{"compound": "Pca2₁ ZrO2 with an uncompensated oxygen-vacancy concentration of 1.56% of the O sublattice", "system": "(111) thin film, ε_biaxial = +2%, Zr32O63 supercell, coherent switching by interchange of the polar and spacer layers", "method": "r²SCAN+rVV10", "mean travel of the anions relative to the cations [Å]": 0.532, "effective charge of an anion over its travel [e]": -1.99}